compound, space group, theory, E_form [eV atom⁻¹]
rhombohedral KInSe2, R-3m, r2SCAN meta-GGA, -1.06